Calculated properties

1. amorphous Ga-Zn oxide (Ga:Zn = 1:1), Ga atom (with a share of the trapped electrons; neighbours O at 1.84, 1.89 and 1.94 Å; nearest metal Ga at 2.47 Å; 4.33 Å from the defect) at interstitial H (charge -1; as a hydroxyl; nearest metals Zn at 2.4 Å, Zn at 2.5 Å, Ga at 2.6 Å, Zn at 2.7 Å and Ga at 2.9 Å): r²SCAN (remark: not checked against measurements; a learned potential made the glass; metals trap two of the electrons; without the cell's charged background, about 0.2 eV higher per unit of positive charge; with the core hole its sign may differ) initial-state Ga 1s core-level binding energy shift relative to the Ga average in the defect-free film -0.24 eV, Ga 1s binding energy shift without final-state effects, relative to the same atom in the absence of the defect -0.19 eV
2. amorphous In-Zn oxide (In:Zn = 1:5), O atom (neighbours Zn at 1.96 Å (which has 4 O), In at 2.09 Å (5 O), Zn at 2.12 Å (5 O), In at 2.19 Å (4 O); 3.59 Å from the defect) at an O vacancy holding one H (charge 0; as H on metal; the missing O was bonded to 3 In; nearest metals In at 2.1 Å, In at 2.2 Å, In at 2.8 Å, In at 3.5 Å and Zn at 3.6 Å): HSE06 on r2SCAN geometries (remark: a learned potential made the glass; it may ionize in a larger cell; this form is never the stable one in HSE06) s-projected atomic spin population (PAW sphere) 0.006 electrons, p-orbital spin population in the atom's PAW sphere 0.051 electrons
3. diamond cubic Si (Fd-3m), B on Si's site next to Ga on Si's site, net spin 1 μB at charge -1 and 0 μB at charge -2: HISS (remark: the pair isn't bound at some charges; such values missed their lab check) E(q = -1, R_eq of q = -2) − E(q = -1, R_eq of q = -1) 0.22 eV, HR factor, q = -1, starting at the q = -2 geometry 9.9, energy of the effective phonon mode at charge -1, 1D configuration coordinate for the -1/-2 transition 22 meV, E(q = -2, R_eq of q = -1) − E(q = -2, R_eq of q = -2) 0.35 eV, HR factor, q = -2, starting at the q = -1 geometry 10, energy of the effective phonon mode at charge -2, 1D configuration coordinate for the -1/-2 transition 34 meV
4. CuGaP₂S₆ (monolayer, CuInP₂S₆-type), antipolar state, polarization alternating row by row of cells, polar form's lattice parameters: r²SCAN (remark: not checked against measurements) energy difference from the polar phase -51 meV per 10-atom cell
5. uncovered (111) face of aluminum, surface Al atom (bonded to 6 Al, and to Cl of the adsorbate; 0.3 Å above the adsorbate-free surface's top heavy atom) beside the adsorbed product of the step WCl5 → WCl4* + Cl*, surface coverage 0.91 nm⁻²: r2SCAN on r2SCAN+rVV10 geometries (remark: the product may have lower forms) Q_Bader of Al (ground state) 0.84 e, Q_Bader of Al (final state, incl. core-hole charge) -0.41 e
6. amorphous SiO2 with 4.1 OH per nm², band of the Si-O stretch of O bonded to Hf and Si (one mode per cell) at the reacting site before the step O-H* + (O)2Hf(NEtMe)2* → (O)3Hf(NEtMe)* + HNEtMe (earlier: Hf(NEtMe)4 binds at O-H and loses NEtMe as HNEtMe, then the grafted group loses NEtMe as HNEtMe to another O-H), 1.5 nm² cell: rev-vdW-DF2 (remark: not checked against measurements; one small patch, and a learned potential made the glass) per-cell infrared absorption intensity for light polarized normal to the surface 1.1 km/mol
7. sublimation In2(C7H16NO)2(tBu)4(s) → In2(C7H16NO)2(tBu)4(g) (C7H16NO has SMILES CC(C)(C)NCCC[O-]), hypothetical molecular crystal isostructural with the Ga analogue, space group C2/c, 4 f.u. per primitive cell, ordered approximation to a disordered crystal: rev-vdW-DF2 (remark: this method missed its lab check on differences between like compounds; this functional's sublimation energies depend on the pseudopotentials) sublimation energy excluding zero-point and thermal contributions 172.6 kJ/mol, sublimation enthalpy at 298 K from the static energy with a −2RT correction 167.6 kJ/mol, negative of the intermolecular lattice energy 197.4 kJ/mol, single-molecule energy change on optimisation in vacuo from the solid-state geometry -24.9 kJ/mol
8. reaction MoO2(acac)2(g) + 6 SiH4(g) → Mo(s) + 10/3 CH3CCH(g) + 6 SiO(g) + 37/3 H2(g), acac: acetylacetonate: r2SCAN+rVV10//rev-vdW-DF2 (remark: this method missed its lab check, putting depositions too far uphill) reaction energy (electronic) 16.44 eV, Δ_rG at 200 °C, p_i = 1 bar for every gas 5.68 eV, Δ_rG at 300 °C, p_i = 1 bar for every gas 3.66 eV, Δ_rG at 400 °C, p_i = 1 bar for every gas 1.63 eV
9. amorphous oxide with a metal composition of In:Ga:Zn = 5:1:3, Zn atom (bonded to 5 O at 1.98 to 2.10 Å), sample 6, generated by quenching, no defect introduced: HSE06 on r2SCAN geometries (remark: such values missed their lab check; a learned potential made the glass; the sign means little, as η is near 1) ⁶⁷Zn quadrupole coupling C_Q (eQV_zz/h) -12.3 MHz
10. amorphous InGaZnO4 of low density (5.53 g/cm³), O atom (neighbours Ga at 1.81 Å (which has 5 O), Zn at 1.92 Å (4 O), Zn at 1.93 Å (4 O); 3.36 Å from the defect) at an O vacancy (charge 0; the missing O was bonded to 2 In and 1 Ga; nearest metals Ga at 1.2 Å, In at 1.8 Å, In at 2.6 Å, Ga at 3.3 Å and Zn at 3.6 Å), 1 eV broadening, energy scale calibrated to ZnO's measured peak: LAK with a full core hole on r2SCAN geometries (remark: such values missed their lab check; a learned potential made the glass) oxygen K-edge XAS onset (0.25 Mb cross-section threshold) 532.71 eV, center of gravity of the O K-edge absorption from 528 to 548 eV 538.61 eV, O K-edge NEXAFS peak position (1st of 2) 535.0 eV, hν at the 2nd of 2 O K-edge absorption maxima 537.5 eV
11. Ir (Fm-3m), randomly placed Ga atoms on Ir sites, 12.0 per 100 lattice sites: r2SCAN on PBEsol geometries estimated relative weight of Ir states in the Fermi-level PDOS 98 %, estimated relative weight of Ga states in the Fermi-level PDOS 2 %
12. 4H-carborundum, O-vacancy pair (O(C)–V(C)), hk configuration on C sites, total magnetic moment 0 μ_B for q = +2 and 1 μ_B for q = +1: DD-r2SCAN ΔQ (+2/+1) 1.58 amu^½ Å, maximum atomic displacement between charge states +2 and +1 0.21 angstrom
13. aqueous cleavage of the Si-N bond of Si(OPO(OH)2)(OH)2-NHSiH3 (a cluster model of nitride in phosphoric acid) by H2F3⁻, associative pathway, 3 additional explicit waters, etchant concentration 1 mol/L: PBE0-D3(BJ)/SMD//B3LYP-D4 (remark: this method missed its lab check; the change with temperature is unreliable; ωB97M-V's Si-N barriers are far below those from measured etch rates) log₁₀(k_TST/s⁻¹) per bond (80 °C, [etchant] = 1 M) 8.6
14. gaseous CuCp(C2Me2), name: (2-butyne)(cyclopentadienyl)copper: binary-encounter-Bethe (BEB) theory on G0W0 levels//ωB97X-D3(BJ) (remark: not checked against measurements) electron-impact ionisation rate coefficient for Maxwellian electrons at kT = 2 eV 1.3e-15 m³/s, electron-impact ionisation rate coefficient for Maxwellian electrons at kT = 3 eV 7.3e-15 m³/s, electron-impact ionisation rate coefficient for Maxwellian electrons at kT = 5 eV 3.9e-14 m³/s, electron-impact ionisation rate coefficient for Maxwellian electrons at kT = 10 eV 1.8e-13 m³/s
15. β-PbF₂(111) surface, reaction Pb* + 2 F* + NH3(g) → Pb vacancy + PbF2(NH3)(g) at a top Pb atom (originally bonded to 7 F), in-plane supercell area: 1.35 nm2: r2SCAN+rVV10 (remark: not checked against measurements; the vacancy's form may be peculiar to r2SCAN+rVV10) overall ΔE per removed atom 1.85 eV
16. zinc-blende gallium monoarsenide, Be-Si pair (Be(Ga)–Si(Ga)), defect charge 0, Cs point symmetry: r²SCAN mean Be–As distance over 4 neighbors of the defect Be atom in a 64-site cell with one k-point 2.304 angstrom, mean Si–As distance over 4 neighbors of the defect Si atom in a 64-site cell with one k-point 2.403 angstrom, net μ_spin 0 Bohr magnetons
17. hydroxylated monoclinic ZrO2(001), with 7.5 bridging OH per nm², C atom (in C2H3O2; bonded to 2 O and C) of reacted acetic acid (split into C2H3O2 (on Zr) and H (on O)), coverage 0.93 per nm²: r2SCAN ΔSCF on r2SCAN+rVV10 geometries (remark: not checked against measurements; other products may be lower; less sure, as electrons probably drifted into a level that the hole pulls down) C 1s core-level shift with respect to C bound to 2 O and another C in gaseous AcOH -1.78 eV, final-state contribution to the C 1s core-level shift relative to C bonded to 2 O and C in gas-phase AcOH -1.75 eV
18. reconstructed hydroxylated tetragonal SrTiO₃(001), SrO-terminated, with OH bridging two Sr and lattice OH, after adsorbing 5.0 HF per nm², reaction HF(g) → HF(surface, split or whole), in-plane supercell area: 1.21 nm2: r2SCAN+rVV10 (remark: not checked against measurements; a rebuilt layer, which a real surface needn't reach) avg. reaction energy, zero to current coverage -1.71 eV, mean differential reaction energy over the coverage step from 3.3 per nm² to this coverage -1.58 eV
19. diamond-cubic germanium (#227), C-P pair (C(Ge)–P(Ge)), spin state with total moment 1 μB for defect charge 0 and 0 μB for defect charge -1: DD-r2SCAN (remark: the pair isn't bound at some charges) acceptor ionization energy (0/-) 0.56 eV, acceptor level (0/-) below E_c 0.14 eV
20. substitutional Ag on the Ir site at the Σ3 (111)[11̄0] symmetric tilt grain boundary of CsCl-type IrAl, area per solute atom of 0.62 nm²: PBEsol (remark: not checked against measurements; the fracture surfaces are metastable) Rice-Wang change in cleavage work per impurity atom (negative when embrittling), impurity at its minimum-energy site on either cleaved surface -2.04 eV
21. N vacancy plus O close to the interface between Al₂O₃ and the (0001) face of GaN, N-face GaN(0001̄)/Al₂O₃, interface no. 2, 6.2 Å on the GaN side: HISS (remark: one site in one model; not checked against measurements) reaction energy ΔE of passivation by atom exchange with O₂ molecules, for a Fermi level in the middle of the GaN band gap (ΔE < 0 if exothermic) -5.63 eV, passivation reaction energy (negative if exothermic) from H2O, releasing H2 (Fermi level at mid-gap of GaN) -2.87 eV
22. uncovered (111) face of copper, Cl atom (bonded to Ge, and to Cu of the surface; one of 2 alike) of intact adsorbed GeCl2, surface coverage 1.14 nm⁻²: RPBE ΔSCF on r2SCAN+rVV10 geometries (remark: its lab check passed, but had no case like this; at best metastable, as a reacted form is lower) Cl 2p3/2 binding energy (referenced to the Fermi level, calibrated to one measured line) 198.43 eV
23. the reaction AlH3(N(CH3)3)* → AlH3* + N(CH3)3* on Al-terminated γ-TiAl(110) precovered with 8.8 CH3 per nm², 1.37 nm² cell: harmonic transition-state theory on RPBE//rev-vdW-DF2 (remark: the surface itself rearranges; the layer rearranges into a lower form than its reference; it may split as it lands; counts from the reactant's rearranged layer; the search may have missed a lower arrangement of the layer; may include a further rebuilding of the surface; the layer is metastable; only an estimate, as no saddle converged; may be too fast, as any rise to the separated fragments isn't counted) decadic logarithm of the forward rate coefficient in s⁻¹ at 200 °C 13.0, decadic logarithm of the forward rate coefficient in s⁻¹ at 300 °C 13.1, decadic logarithm of the forward rate coefficient in s⁻¹ at 400 °C 13.1
24. bare a-Al₂O₃ surface, surface Al atom (bonded to 3 O, and to 2 O of the adsorbate; 0.5 Å below the adsorbate-free surface's top heavy atom) beside reacted acetylacetone (enol) (split into C5H7O2 (on Al) and H (on O)), surface coverage 0.90 nm⁻²: r2SCAN+rVV10 (remark: one small patch, and a learned potential made the glass; other products may be lower) smallest bond length d(Al–O) 1.74 angstrom, longest Al–O bond 1.95 angstrom, d_min(Al_surf–O_ads) 1.81 angstrom, longest Al–O(ads) bond length 1.87 angstrom